r2SCAN run on YMoN3 (space group Ama2) finished: a-axis electron effective mass = 0.55 mₑ, m_e*[001] = 0.62 mₑ
r2SCAN run on monoclinic As3 Cs1 O8 (space group C2/c, monoclinic) finished: electron mass 2° off the c-axis = 0.47 mₑ, m_e*[010] = 0.48 mₑ, CB effective mass m_e* at 2° from the a* direction = 0.63 mₑ
r2SCAN+rVV10 run on Na2H2P2O7·6H2O (space group C2/c) finished: CB effective mass m_e* at 13° from the a* direction = 0.54 mₑ, effective electron mass m*_e (⊥ to that direction) = 0.52 mₑ
r2SCAN+U run on monoclinic Cd2 Fe1 Na3 O6 (space group C2/m, monoclinic) finished: m_e*[010] = 2.7 mₑ, effective electron mass along c* = 3.9 mₑ, a-axis electron effective mass = 9.6 mₑ
r2SCAN run on orthorhombic F7 Na1 Yb2 (space group Cmm2, orthorhombic) finished: m_e*[001] = 13 mₑ
r2SCAN+rVV10 run on CsHfCl5 (space group Immm) finished: a-axis electron effective mass = 0.66 mₑ, m_e*[001] = 2.5 mₑ, m_e*[010] = 5.0 mₑ
r2SCAN+rVV10 run on trigonal Mn1 S6 Ti2 (space group P-3m1, trigonal) finished: ab-plane effective electron mass = 0.53 mₑ, m_e*[001] = 5.5 mₑ
r2SCAN run on tetragonal Ce4 S10 U1 (space group I4/m, tetragonal) finished: ab-plane effective electron mass = 23 mₑ, m_e*[001] = 19 mₑ